compound, space group, case, functional, remark, result
rhombohedral Hf2Ta3Pt, R-3m, -, PET-OMat-S (machine-learned potential), -, elastic constant C44 60.64 GPa; Poisson's ratio (Voigt–Reuss–Hill average) 0.352; polycrystalline longitudinal sound velocity 3.852 km/s; transverse acoustic velocity v_T in polycrystalline form 1.840 km/s; Debye characteristic temperature from elastic data 229.4 K
cubic TiTaMo2, F-43m, -, BEEF-vdW, -, elastic constant C44 57.53 GPa; Poisson's ratio (Voigt–Reuss–Hill average) 0.353; polycrystalline longitudinal sound velocity 5.195 km/s; transverse acoustic velocity v_T in polycrystalline form 2.473 km/s; Debye characteristic temperature from elastic data 325.6 K
tetragonal MgCuZn2Se4, I-42m, -, MACE-MPA-0 (machine-learned potential), -, elastic constant C44 25.00 GPa; Poisson's ratio (Voigt–Reuss–Hill average) 0.341; polycrystalline longitudinal sound velocity 3.987 km/s; transverse acoustic velocity v_T in polycrystalline form 1.959 km/s; Debye characteristic temperature from elastic data 226.2 K
NaLuPo2, R-3m, -, PET-MAD-S 1.6 (machine-learned potential), -, elastic constant C44 16.40 GPa; Poisson's ratio (Voigt–Reuss–Hill average) 0.234; polycrystalline longitudinal sound velocity 2.694 km/s; transverse acoustic velocity v_T in polycrystalline form 1.587 km/s; Debye characteristic temperature from elastic data 164.4 K
hexagonal CsBaCO3F, P-6m2, -, SevenNet-0 (machine-learned potential), -, elastic constant C44 11.53 GPa; Poisson's ratio (Voigt–Reuss–Hill average) 0.302; polycrystalline longitudinal sound velocity 3.680 km/s; transverse acoustic velocity v_T in polycrystalline form 1.959 km/s; Debye characteristic temperature from elastic data 237.8 K
cubic YRhTe, F-43m, -, LDA, -, elastic constant C44 49.60 GPa; Poisson's ratio (Voigt–Reuss–Hill average) 0.307; polycrystalline longitudinal sound velocity 4.803 km/s; transverse acoustic velocity v_T in polycrystalline form 2.534 km/s; Debye characteristic temperature from elastic data 302.4 K
trigonal BaGaAs, P3m1, -, LDA, -, elastic constant C44 41.56 GPa; Poisson's ratio (Voigt–Reuss–Hill average) 0.276; polycrystalline longitudinal sound velocity 3.717 km/s; transverse acoustic velocity v_T in polycrystalline form 2.067 km/s; Debye characteristic temperature from elastic data 228.9 K
Zr2Ru3Si, R-3m, -, PET-OMat-S (machine-learned potential), -, elastic constant C44 35.58 GPa; Poisson's ratio (Voigt–Reuss–Hill average) 0.385; polycrystalline longitudinal sound velocity 5.290 km/s; transverse acoustic velocity v_T in polycrystalline form 2.288 km/s; Debye characteristic temperature from elastic data 304.1 K
rhombohedral In3Al2As4Sb, R3m, -, PET-MAD-S 1.6 (machine-learned potential), -, elastic constant C44 25.57 GPa; Poisson's ratio (Voigt–Reuss–Hill average) 0.293; Vickers hardness (empirical model) 4.195 GPa; polycrystalline longitudinal sound velocity 4.366 km/s; transverse acoustic velocity v_T in polycrystalline form 2.361 km/s; Debye characteristic temperature from elastic data 260.5 K
tetragonal LaPd4In2, I4/mmm, -, PET-MAD-S 1.6 (machine-learned potential), -, elastic constant C44 28.52 GPa; Poisson's ratio (Voigt–Reuss–Hill average) 0.361; polycrystalline longitudinal sound velocity 3.918 km/s; transverse acoustic velocity v_T in polycrystalline form 1.828 km/s; Debye characteristic temperature from elastic data 228.8 K
rhombohedral Ca2LaTaO6, R-3, -, SevenNet-l3i5+D3(BJ) (machine-learned potential), -, elastic constant C44 54.36 GPa; Poisson's ratio (Voigt–Reuss–Hill average) 0.299; polycrystalline longitudinal sound velocity 5.944 km/s; transverse acoustic velocity v_T in polycrystalline form 3.183 km/s; Debye characteristic temperature from elastic data 434.3 K
tetragonal In5N2As3, I-4m2, -, GGA-PBEsol, -, elastic constant C44 35.77 GPa; Poisson's ratio (Voigt–Reuss–Hill average) 0.330; Vickers hardness (empirical model) 4.496 GPa; polycrystalline longitudinal sound velocity 4.353 km/s; transverse acoustic velocity v_T in polycrystalline form 2.195 km/s; Debye characteristic temperature from elastic data 260.6 K
trigonal CaScCu2Pb2, P-3m1, -, MACE-MPA-0 (machine-learned potential), -, elastic constant C44 27.30 GPa; Poisson's ratio (Voigt–Reuss–Hill average) 0.264; polycrystalline longitudinal sound velocity 3.389 km/s; transverse acoustic velocity v_T in polycrystalline form 1.918 km/s; Debye characteristic temperature from elastic data 225.3 K
trigonal CaLa3Al8, P3m1, -, PET-MAD-S 1.6 (machine-learned potential), -, elastic constant C44 40.83 GPa; Poisson's ratio (Voigt–Reuss–Hill average) 0.239; polycrystalline longitudinal sound velocity 4.933 km/s; transverse acoustic velocity v_T in polycrystalline form 2.888 km/s; Debye characteristic temperature from elastic data 338.3 K
rhombohedral magnesium germanium nitride, R-3m, -, PET-OMAD-S (machine-learned potential), -, elastic constant C44 123.7 GPa; Poisson's ratio (Voigt–Reuss–Hill average) 0.186; polycrystalline longitudinal sound velocity 8.502 km/s; transverse acoustic velocity v_T in polycrystalline form 5.280 km/s; Debye characteristic temperature from elastic data 819.4 K
tetragonal KAlSnO4, I-4, -, SevenNet-0+D3(BJ) (machine-learned potential), -, elastic constant C44 15.76 GPa; Poisson's ratio (Voigt–Reuss–Hill average) 0.323; polycrystalline longitudinal sound velocity 4.135 km/s; transverse acoustic velocity v_T in polycrystalline form 2.114 km/s; Debye characteristic temperature from elastic data 269.4 K
tetragonal EuCuCoP2, I-4m2, -, MACE-MPA-0 (machine-learned potential), -, elastic constant C44 69.39 GPa; Poisson's ratio (Voigt–Reuss–Hill average) 0.233; polycrystalline longitudinal sound velocity 4.731 km/s; transverse acoustic velocity v_T in polycrystalline form 2.790 km/s; Debye characteristic temperature from elastic data 370.1 K
tetragonal Cu2PS4, I-42m, -, PET-OMat-S (machine-learned potential), -, elastic constant C44 28.13 GPa; Poisson's ratio (Voigt–Reuss–Hill average) 0.341; polycrystalline longitudinal sound velocity 4.338 km/s; transverse acoustic velocity v_T in polycrystalline form 2.129 km/s; Debye characteristic temperature from elastic data 263.9 K
tetragonal TaPt2Ni, I4/mmm, -, SevenNet-l3i5 (machine-learned potential), -, elastic constant C44 67.55 GPa; Poisson's ratio (Voigt–Reuss–Hill average) 0.389; polycrystalline longitudinal sound velocity 4.074 km/s; transverse acoustic velocity v_T in polycrystalline form 1.737 km/s; Debye characteristic temperature from elastic data 236.9 K
tetragonal LaTi2Ir2, I4/mmm, -, PET-MAD-S 1.6 (machine-learned potential), -, elastic constant C44 21.01 GPa; Poisson's ratio (Voigt–Reuss–Hill average) 0.360; polycrystalline longitudinal sound velocity 4.039 km/s; transverse acoustic velocity v_T in polycrystalline form 1.887 km/s; Debye characteristic temperature from elastic data 232.6 K
ScAuO, P4/nmm, -, SevenNet-l3i5+D3(BJ) (machine-learned potential), doubtful: it relaxed to a cell whose proportions differ from the given one's by over 8%, elastic constant C44 8.14 GPa; Poisson's ratio (Voigt–Reuss–Hill average) 0.392; polycrystalline longitudinal sound velocity 3.743 km/s; transverse acoustic velocity v_T in polycrystalline form 1.576 km/s; Debye characteristic temperature from elastic data 213.9 K
Ta4GeC2P, P-6m2, -, PET-OMAD-S (machine-learned potential), -, elastic constant C44 179.0 GPa; Poisson's ratio (Voigt–Reuss–Hill average) 0.270; polycrystalline longitudinal sound velocity 5.359 km/s; transverse acoustic velocity v_T in polycrystalline form 3.010 km/s; Debye characteristic temperature from elastic data 417.7 K
hexagonal vanadium monoselenide, P-6m2, -, PET-OMAD-S (machine-learned potential), -, elastic constant C44 117.7 GPa; Poisson's ratio (Voigt–Reuss–Hill average) 0.237; polycrystalline longitudinal sound velocity 6.110 km/s; transverse acoustic velocity v_T in polycrystalline form 3.587 km/s; Debye characteristic temperature from elastic data 481.8 K
Ca2MgZn3, R-3m, -, PET-MAD-S 1.6 (machine-learned potential), -, elastic constant C44 22.93 GPa; Poisson's ratio (Voigt–Reuss–Hill average) 0.243; polycrystalline longitudinal sound velocity 4.417 km/s; transverse acoustic velocity v_T in polycrystalline form 2.573 km/s; Debye characteristic temperature from elastic data 305.8 K
trigonal Li2HfP2, P-3m1, -, PET-MAD-S 1.6 (machine-learned potential), -, elastic constant C44 58.73 GPa; Poisson's ratio (Voigt–Reuss–Hill average) 0.179; polycrystalline longitudinal sound velocity 5.351 km/s; transverse acoustic velocity v_T in polycrystalline form 3.345 km/s; Debye characteristic temperature from elastic data 428.9 K
RaTe3, P-421m, -, GGA-PBEsol, -, elastic constant C44 30.54 GPa; Poisson's ratio (Voigt–Reuss–Hill average) 0.234; polycrystalline longitudinal sound velocity 2.861 km/s; transverse acoustic velocity v_T in polycrystalline form 1.685 km/s; Debye characteristic temperature from elastic data 170.7 K
tetragonal CrCo4, I4/m, -, MEAM (force field), -, elastic constant C44 75.54 GPa; Poisson's ratio (Voigt–Reuss–Hill average) 0.348; polycrystalline longitudinal sound velocity 5.706 km/s; transverse acoustic velocity v_T in polycrystalline form 2.752 km/s; Debye characteristic temperature from elastic data 412.6 K
CaAgIn, I4/mmm, -, PET-OMat-S (machine-learned potential), -, elastic constant C44 14.86 GPa; Poisson's ratio (Voigt–Reuss–Hill average) 0.297; polycrystalline longitudinal sound velocity 3.523 km/s; transverse acoustic velocity v_T in polycrystalline form 1.892 km/s; Debye characteristic temperature from elastic data 209.8 K
hexagonal V4AlC2P, P-6m2, -, PET-OMAD-S (machine-learned potential), -, elastic constant C44 161.6 GPa; Poisson's ratio (Voigt–Reuss–Hill average) 0.236; polycrystalline longitudinal sound velocity 8.126 km/s; transverse acoustic velocity v_T in polycrystalline form 4.774 km/s; Debye characteristic temperature from elastic data 702.9 K
trigonal ScPd2AgGa2, P-3m1, -, PET-OMat-S (machine-learned potential), -, elastic constant C44 30.35 GPa; Poisson's ratio (Voigt–Reuss–Hill average) 0.355; polycrystalline longitudinal sound velocity 4.296 km/s; transverse acoustic velocity v_T in polycrystalline form 2.038 km/s; Debye characteristic temperature from elastic data 266.6 K
tetragonal HfNbCu, P4/nmm, -, PET-MAD-S 1.6 (machine-learned potential), -, elastic constant C44 51.79 GPa; Poisson's ratio (Voigt–Reuss–Hill average) 0.337; polycrystalline longitudinal sound velocity 4.154 km/s; transverse acoustic velocity v_T in polycrystalline form 2.061 km/s; Debye characteristic temperature from elastic data 267.1 K
tetragonal ZrNi2Si2, I4/mmm, at 7.5 GPa, PET-OMAD-S (machine-learned potential), -, elastic constant C44 103.8 GPa; Poisson's ratio (Voigt–Reuss–Hill average) 0.333; polycrystalline longitudinal sound velocity 6.635 km/s; transverse acoustic velocity v_T in polycrystalline form 3.320 km/s; Debye characteristic temperature from elastic data 473.1 K